{"formula": "PPoY2", "sg": "I41/amd", "xc": "DFT (r2SCAN)", "net magnetic moment [μB/atom]": 0.00}
{"formula": "S2Sb4Te", "sg": "R-3m", "xc": "r²SCAN+rVV10", "net magnetic moment [μB/atom]": 0.00}
{"formula": "AlSe", "sg": "R3m", "case": "(11-20) surface", "xc": "DFT (r2SCAN)", "surface energy [J/m2]": 0.73}
{"formula": "Ga4Cr2O9", "sg": "P-3c1", "xc": "r²SCAN+U", "shear modulus [GPa]": 112, "Young's modulus [GPa]": 290}
{"formula": "Mg2Te3Zn", "sg": "Cc", "xc": "r²SCAN+rVV10", "lattice thermal conductivity in its best direction at 300 K by the Boltzmann equation in r2SCAN [W/(m K)]": 10.67}
{"formula": "C3Cr2Nb2", "sg": "R-3m", "xc": "DFT (r2SCAN)", "largest atomic moment [μB]": 1.99, "magnetisation [T]": 0.00, "size of the spin polarisation at Fermi level [%]": 0.00, "lead of parallel spins over the best other order [meV per magnetic atom]": -144}
{"formula": "magnesium silicide", "sg": "Fm-3m", "xc": "DFT (r2SCAN)", "lattice thermal conductivity in its best direction at 300 K by the Boltzmann equation in r2SCAN [W/(m K)]": 12.44}
{"formula": "ordered AgIn0.5Ga0.5O2", "sg": "P2/m", "xc": "DFT (r2SCAN)", "formation energy [eV/atom]": -1.30}
{"formula": "Ni2P3Ti4", "sg": "Amm2", "xc": "DFT (r2SCAN)", "density [g/cm³]": 5.67, "energy above competing phases [meV/atom]": 15, "cohesive energy [eV/atom]": 5.36, "states at Fermi level [per eV per atom]": 0.55}
{"formula": "magnesium scandium sulfide thiospinel", "xc": "DD-r²SCANH", "excess of the least direct gap over the band gap by DD-r2SCANH [eV]": 0.00}
{"formula": "ordered Cs0.5Rb0.5O", "sg": "P-62m", "xc": "an optimally tuned hybrid (PBE-based, with a spin-orbit correction)", "calculated excess of the least direct gap over the band gap, by the optimally tuned hybrid [eV]": 0.00}
{"formula": "K2Sb4S7", "sg": "C2/c", "xc": "AMSET without the carriers' screening of phonons (r²SCAN's bands fitted to HSE06's, with spin-orbit coupling)", "share of polar phonons in the pure crystal's scattering of electrons at 600 K [%]": 91, "ratio of the best axis's peak power factor with electrons at 600 K by AMSET to the worst axis's at that doping": 105.6, "peak power factor with electrons at 600 K by AMSET along the best axis [μW/(cm K²)]": 10.3, "conductivity with 10¹⁹ electrons per cm³ at 600 K by AMSET [S/cm]": 9, "mobility with 10¹⁹ electrons per cm³ at 600 K by AMSET [cm²/(V s)]": 6}
{"formula": "Mg2Ge3O8", "sg": "C2/m", "xc": "r²SCANh", "static dielectric constant": 9.1}
{"formula": "BiO6Sr2Ta", "sg": "C2/m", "xc": "DFT (r2SCAN)", "remark": "with spin-orbit coupling", "energy above competing phases [meV/atom]": 62}
{"formula": "Hf2IrMo", "sg": "Fm-3m", "xc": "DFT (r2SCAN)", "formation energy [eV/atom]": -0.66}
{"formula": "Hf4InN3", "sg": "P63/mmc", "xc": "r²SCAN, from the Fermi surface", "mean plasma frequency [eV]": 2.83}
{"formula": "strontium nickel molybdate", "sg": "I4/m", "xc": "Boltzmann equation in r²SCAN+U", "share of the lattice thermal conductivity that is tunnelling between modes at 300 K by the Boltzmann equation in r2SCAN+U [%]": 15.99, "mean width of the phonons, as a share of their frequency, at 300 K by the Boltzmann equation in r2SCAN+U [%]": 3.58}
{"formula": "aluminum tetraoxycarbide", "sg": "Cmc21", "xc": "DD-r²SCANH", "excess of the least direct gap over the band gap by DD-r2SCANH [eV]": 0.14}
{"formula": "β-ditantalum nitride", "xc": "the bands' velocities (r²SCAN, with PBEsol's spin-orbit correction)", "plasma energy in r2SCAN, with any correction for spin-orbit coupling [eV]": 3.88}
{"formula": "IrO5V", "sg": "C2/c", "xc": "DFT (r2SCAN)", "formation energy [eV/atom]": -1.59}
{"formula": "ordered AlAs0.5P0.5", "sg": "I-42d", "xc": "ensemble Monte Carlo (on r²SCAN's valleys corrected by HSE06)", "fall of the electrons' velocity between the field of its maximum and twice that field [%]": 14, "maximum drift velocity of electrons [10⁷ cm/s]": 1.44, "field at which electrons reach 90% of their maximum velocity [kV/cm]": 64, "electron mobility along the field by Monte Carlo [cm²/(V s)]": 630, "mean energy of electrons at 100 kV/cm [eV]": 0.194, "mean velocity of electrons over their first 50 nm at 100 kV/cm [10⁷ cm/s]": 1.48}
{"formula": "BO4ScSr", "sg": "Pnma", "xc": "DFT (r2SCAN)", "net magnetic moment [μB/atom]": 0.00}
{"formula": "FeGaMgO4", "sg": "P4122", "case": "(110) surface plane", "xc": "DFT (r2SCAN)", "remark": "may be polar", "surface energy [J/m2]": 1.68}
{"formula": "CoO5RuSr", "sg": "C2/c", "xc": "DFT (r2SCAN)", "depth of absorption at 30.4 nm by TDDFT [nm]": 15.4, "depth of absorption at 58.4 nm by TDDFT [nm]": 9.2, "reflectance at 30.4 nm by TDDFT [%]": 1.39, "reflectance at 58.4 nm by TDDFT [%]": 5.81}
{"formula": "SbSc5Te5", "sg": "Cm", "xc": "DFT (r2SCAN)", "bulk modulus [GPa]": 53}
{"formula": "Hf5N5Sc", "sg": "C2/m", "xc": "DFT (r2SCAN)", "spread of the superconducting gap over the Fermi surface in r2SCAN [%]": 44, "coherence length without defects in r2SCAN [nm]": 213, "London penetration depth without defects in r2SCAN [nm]": 59, "product of λ and the phonons' mean square energy in r2SCAN [meV²]": 670, "logarithmic mean energy of the phonons that couple [meV]": 22.2}
{"formula": "HfTaAs", "sg": "Pnma", "case": "(101) surface", "xc": "DFT (r2SCAN)", "work function [eV]": 3.73}
{"formula": "LiAsTeO6", "sg": "P-31c", "xc": "DFT (r2SCAN)", "formation energy [eV/atom]": -1.39}
{"formula": "cobalt digermanide", "sg": "Fm-3m", "xc": "phonons alone in r²SCAN, at 300 K", "mean free path of electrons at 300 K [nm]": 5.6, "phonon-limited resistivity at 300 K [μΩ cm]": 19.07, "lab value": "CoGe2 (phase not stated): resistivity = 35 μΩ cm"}
{"formula": "MgAg3Sn", "sg": "Cmcm", "xc": "DFT (r2SCAN)", "formation energy [eV/atom]": -0.06}
{"formula": "Li5NbO5", "sg": "C2/m", "xc": "hybrid DFT (HSE06)", "calculated band gap [eV]": 4.63}
{"formula": "O14RaTa8", "sg": "Pbam", "xc": "DFT (r2SCAN)", "formation energy [eV/atom]": -2.82}